First-principles data

MoF6 adsorbed on a full inhibitor layer of (dimethylamino)trimethylsilane (bound by SiMe3(NMe2) → SiC5H14N* + ½ H2; 2.0 per nm²) on bare W(110) (1.48 nm² cell) was studied in r2SCAN+rVV10, where its nearest-neighbour distance from the molecule's F to surface W equals 2.07 angstrom, its vertical distance of the precursor's Mo above the undisturbed layer's highest heavy atom equals -0.6 angstrom and its Q<sub>Bader</sub>(adsorbate) equals -1.55 e.